First-principles data

According to BEEF-vdW, zirconium digermanide [Cmcm, orthorhombic] has a net moment of 0.00 μB/atom.